splitting of CH2C(C)C(C)CO* into co-products CH2C(C)CC* and CO* on the (0001) face of ruthenium was studied in r2SCAN+rVV10//rev-vdW-DF2 (remark: not checked against measurements), where its reaction energy for separately adsorbed reactants and products equals -0.61 eV.
Within rev-vdW-DF2, cyclo[C(CC)CCH(O)CCHCH]* → cyclo[CCCH(O)CCHCH]* + C2* on the Mo(111) surface (remark: not checked against measurements) is found to have a reaction energy for separately adsorbed reactants and products of 0.07 eV.